DFT (LDA) predicts that Al₂As₃GaMgMn₆ (space group P-6m2) (remark: doubtful: it includes the strain energy of another functional's geometry) has a ΔH_mix relative to MgMn₆Ga₃As₃ (P-6m2) and MgMn₆Al₃As₃ (P-6m2) of 0.890 meV/atom.